GaAs0.875P0.125–GaAs heterointerface grown on GaAs0.875P0.125(001) | HSE06 + spin-orbit coupling | E_c(GaAs) - E_c(GaAs0.875P0.125): -0.060 eV | E_v(GaAs0.875P0.125) - E_v(GaAs): -0.070 eV | computed E_g(GaAs0.875P0.125): 1.466 eV | computed E_g(GaAs): 1.335 eV
β-Al0.5In0.25Ga1.25O3/β-In0.25Ga1.75O3 on β-Al0.5In0.25Ga1.25O3(−201) | a dielectric-dependent hybrid + spin-orbit coupling | E_c(β-In0.25Ga1.75O3) - E_c(β-Al0.5In0.25Ga1.25O3): -0.316 eV | computed E_g(β-Al0.5In0.25Ga1.25O3): 5.127 eV | computed E_g(β-In0.25Ga1.75O3): 4.841 eV
MgS/Zn0.5Cd0.0625Mg0.4375S0.75Te0.25 on MgS(001) | HSE06 + spin-orbit coupling | E_c(Zn0.5Cd0.0625Mg0.4375S0.75Te0.25) - E_c(MgS): -0.345 eV | E_v(MgS) - E_v(Zn0.5Cd0.0625Mg0.4375S0.75Te0.25): -1.706 eV | computed E_g(MgS): 4.539 eV | computed E_g(Zn0.5Cd0.0625Mg0.4375S0.75Te0.25): 2.488 eV
KTaO3–Ba0.5Sr0.5TiO3 heterointerface grown on NaTaO3(001) | a dielectric-dependent hybrid + spin-orbit coupling (remark: this method failed a lab check: barrier for electrons) | E_c(Ba0.5Sr0.5TiO3) - E_c(KTaO3): 0.014 eV
In0.375Al0.625Sb–In0.875Ga0.125As heterointerface grown on InAs(001) | HSE06 + spin-orbit coupling | E_c(In0.875Ga0.125As) - E_c(In0.375Al0.625Sb): -1.349 eV | E_v(In0.375Al0.625Sb) - E_v(In0.875Ga0.125As): 0.462 eV | computed E_g(In0.375Al0.625Sb): 1.144 eV | computed E_g(In0.875Ga0.125As): 0.256 eV
AlAs0.75P0.25–Zn0.0625Mg0.9375S0.5Se0.5 heterointerface grown on In0.0625Al0.9375As(110) | HSE06 + spin-orbit coupling (remark: this method failed a lab check: barrier for electrons) | E_c(Zn0.0625Mg0.9375S0.5Se0.5) - E_c(AlAs0.75P0.25): 0.181 eV
GaAs–In0.1875Ga0.8125As0.4375P0.5625 heterointerface grown on GaAs(001) | HSE06 + spin-orbit coupling | E_c(In0.1875Ga0.8125As0.4375P0.5625) - E_c(GaAs): 0.130 eV | E_v(GaAs) - E_v(In0.1875Ga0.8125As0.4375P0.5625): 0.216 eV | computed E_g(GaAs): 1.304 eV | computed E_g(In0.1875Ga0.8125As0.4375P0.5625): 1.650 eV
Al0.1875Ga0.8125As0.875P0.125–Ge heterointerface grown on GaAs(110) | HSE06 + spin-orbit coupling (remark: this method failed a lab check: barrier for electrons) | E_c(Ge) - E_c(Al0.1875Ga0.8125As0.875P0.125): -0.162 eV
Hg0.625Cd0.375S–MgSe heterointerface grown on Hg0.625Cd0.375S(001) | HSE06 + spin-orbit coupling | E_c(MgSe) - E_c(Hg0.625Cd0.375S): 1.950 eV | E_v(Hg0.625Cd0.375S) - E_v(MgSe): 0.653 eV | computed E_g(Hg0.625Cd0.375S): 0.927 eV | computed E_g(MgSe): 3.530 eV
AlAs0.375Sb0.625–In0.625Ga0.375As heterointerface grown on AlAs0.375Sb0.625(001) | HSE06 + spin-orbit coupling | E_c(In0.625Ga0.375As) - E_c(AlAs0.375Sb0.625): -1.073 eV | E_v(AlAs0.375Sb0.625) - E_v(In0.625Ga0.375As): 0.012 eV | computed E_g(AlAs0.375Sb0.625): 1.489 eV | computed E_g(In0.625Ga0.375As): 0.429 eV
β-Al0.25In0.5Ga1.25O3–β-Al0.25In0.25Ga1.5O3 heterointerface grown on β-Al0.25In0.5Ga1.25O3(010) | a dielectric-dependent hybrid + spin-orbit coupling | E_c(β-Al0.25In0.25Ga1.5O3) - E_c(β-Al0.25In0.5Ga1.25O3): 0.186 eV | computed E_g(β-Al0.25In0.5Ga1.25O3): 4.544 eV | computed E_g(β-Al0.25In0.25Ga1.5O3): 4.806 eV
Hg0.375Zn0.625S0.3125Se0.6875–InP heterointerface grown on InP(110) | HSE06 + spin-orbit coupling (remark: this method failed a lab check: barrier for electrons) | E_c(InP) - E_c(Hg0.375Zn0.625S0.3125Se0.6875): 0.411 eV